First-principles data

4H-silicon carbide, Fe replacing Si (Fe_{Si}), 4H polytype, charge +1, spin 3/2, on the hexagonal site of Si, about C3v symmetry, nucleus: C with 3 Si at 1.87 to 1.88 Å and 1 Fe at 1.94 Å, 1.94 Å from the atom with the most spin | HSE06 hybrid DFT (remark: the ground state is unsure) | smallest-magnitude principal value of the ¹³C hyperfine tensor: 7.02 MHz | ¹³C hyperfine tensor eigenvalue with the second-largest absolute value: 7.02 MHz | ¹³C hyperfine principal value A_zz (largest in magnitude): 25.1 MHz | core-polarization contribution to the ¹³C isotropic hyperfine coupling constant: -4.66 MHz